SnSi2GeO8 (#47) by MACE-MPA-0 (machine-learned potential) (remark: doubtful: the cell and its end members may not have kept one structure) → excess enthalpy over a mechanical mixture of Pmmm SnSi3O8 and Pmmm SnGe3O8 36.19 meV/atom